{"formula": "cubic NaYRuH6", "sg": "F-43m", "case": "zirconium dopant on an yttrium site (Zr_{Y})", "xc": "r2SCAN with HSE06 band edges", "transition level above valence band (+1/0) [eV]": 3.61, "transition level below conduction band (+1/0) [eV]": 0.33}
{"formula": "HfxZr1−xSe2 (x = 0.481)", "sg": "P-3m1", "case": "statistically disordered mixed crystal", "xc": "r2SCAN+rVV10", "volume [Å³ per atom]": 25.4}
{"formula": "tetragonal YMnRuSi2", "sg": "I-4m2", "case": "(103) surface, terminated by Ru over Si", "xc": "r²SCAN", "work function [eV]": 4.18}
{"formula": "monoclinic ZnBe2Se3", "sg": "Cc", "case": "hydrogen at an interstitial site (H_{i})", "xc": "HSE", "transition level above valence band (+1/-1) [eV]": 1.61, "transition level below conduction band (+1/-1) [eV]": 1.93}